Calculated properties

Formula & Symmetry & System & Functional & Surface energy γ [J/m2] \\
\hline
zirconium rhodium phosphide (ZrRhP) & Pnma & (100) surface plane, top layer Zr, then Rh & DFT-r2SCAN & 2.4 \\
(010)-oriented Ag₂HgSiO₄ surface & Fmm2 & top layer half a layer of Ag, then O & DFT-r2SCAN & 0.4 \\
barium magnesium silicide (Ba₂Mg₃Si₄) & C2/m & (001) surface plane, top layer Si, then Ba & DFT-r2SCAN & 0.6 \\
GaCrTeO6 & P42nm & (110) surface, ending in 3 O over Ga2Cr2Te2O6 & r2SCAN+U & 1.2 \\
Sc8C4N & R-3m & (0001) surface, ending in half a plane of N over 3 Sc & DFT-r2SCAN & 1.4 \\
strontium vanadium oxide (SrV₃O₇) & Pnma & (100) surface plane, top layer Sr, then 2 O, O and 2 V & r2SCAN+U & 0.7 \\
Fe3Co & I4/mmm & (100) surface, ending in Fe3Co over Fe3Co & DFT-r2SCAN & 2.6 \\
iridium silicide (Ir₄Si₅) & P2₁/m & (100) surface plane, top layer Si, then IrSi & DFT-r2SCAN & 2.1 \\
(100)-oriented tritin tetroxide surface & P2₁/c & top layer Sn, then O, O, Sn and O & r2SCAN+rVV10 & 0.2 \\
NaAlH4 & I41/a & (101) surface, ending in Na over H & DFT-r2SCAN & 0.2 \\
(100)-oriented β-lithium aluminide surface & Fd3̄m & top layer LiAl, then LiAl & DFT-r2SCAN & 1.0 \\
niobium ruthenium phosphide (NbRuP) & Pnma & (001) surface plane, top layer Nb, then P & DFT-r2SCAN & 2.7 \\
(100)-oriented perovskite barium hafnium sulfide surface & - & top layer 2 S, then Ba & DFT-r2SCAN & 0.6 \\
neodymium platinum boride (NdPt₂B) & P6₂22 & (101̄1) surface plane, top layer half a layer of Nd, then NdPt & DFT-r2SCAN & 1.6 \\
Mg-Hg compound MgHg₂ & I4/mmm & (110) surface plane, top layer MgHg₂, then MgHg₂ & DFT-r2SCAN & 0.3 \\
(001)-oriented barium azide surface & P2₁/m & top layer N, then N, N and Ba & DFT-r2SCAN & 0.2 \\